First-principles data

[DFT (PBEsol)] Y6CoBr10 (space group P-1), (010) surface, 8.0 Å film: ionization potential = 3.96 eV
[r2SCAN meta-GGA] CrTi2Te4 (space group C2/m), (110) surface, 3.6 Å film: ionization potential = 5.01 eV
[HSE06 hybrid DFT] Cd2ZnSSe2(11-20) slab (space group P3m1, #156), thickness t = 8.3 Å: ionization potential = 6.42 eV
[rSCAN] VTeI (space group P21/m), sheet, 1 layer: ionization potential = 5.41 eV
[HSE06 hybrid DFT] Cs2BaI4(010) slab (space group C2/m, #12), thickness t = 5.1 Å: ionization potential = 6.81 eV
[DFT (PBEsol)] Bi3SbS6, (110) film, about 8 Å thick (on the ordered crystal's own axes), with Te for the outermost S: ionization potential = 5.00 eV
[HISS+SOC] Mg2CdHgSe4(010) slab (space group Cm, #8), thickness t = 6.4 Å: ionization potential = 6.56 eV
[DFT (PBEsol)] Rb4BeP2, (11-20) film, ≈9-Å-thick layer with the outermost Be substituted by Mg, indices in the ordered crystal's lattice basis: ionization potential = 2.78 eV
[HLE17] ordered AlP0.6As0.4(100) slab (space group C2, #5), thickness t = 17.6 Å: ionization potential = 6.19 eV
[optB88-vdW] SrYAuSe3 (space group P21/m), (010) surface, 8.2 Å film: ionization potential = 5.87 eV
[vdW-DF3-opt2] Y2Te3(001) slab (space group Fddd, #70), thickness t = 12.9 Å: ionization potential = 5.20 eV
[HSE03] HgZn2Se3 (space group Cc), (010) surface, 12.3 Å film: ionization potential = 6.00 eV
[HSE12] LuH2O2Cl (space group P21/m), (010) surface, 5.2 Å film: ionization potential = 8.63 eV
[HSE06 hybrid DFT] Nb2Mo3S7Se3, neutral missing sulfur atom (VS) (site 6 of 7) in a sheet, supercell of 30 atoms (remark: doubtful): ionization potential = 6.26 eV
[DFT (PBEsol)] Cs2GeSeTe (space group P21/m), (010) surface, 6.6 Å film: ionization potential = 3.57 eV
[HSE12s] Ba2RuO2Se2(010) slab (space group C2/m, #12), thickness t = 10.0 Å: ionization potential = 3.37 eV